Calculations on H_O (one H on an O site) in amorphous In-Ga-Mg oxide with In:Ga:Mg = 1:1:1 (mean across sites) with HISS (remark: a learned potential made the glass; not checked against measurements; leaves out levels buried in the valence band, so may be too shallow; some of its traps are shallow in r2SCAN, and may ionise in a larger cell) yield a filled Kohn-Sham defect level relative to the conduction band minimum (charge -1) of -1.64 eV. Calculations on interstitial H in amorphous In-Sn oxide (In:Sn = 5:1) (mean over sites) with DD-PBE0 (remark: a learned potential made the glass; not checked against measurements; leaves out levels buried in the valence band, so may be too shallow; some of its traps are shallow in r2SCAN, and may ionise in a larger cell) yield a filled Kohn-Sham defect level relative to the conduction band minimum (charge -1, as a hydroxyl beside two trapped electrons) of -1.29 eV.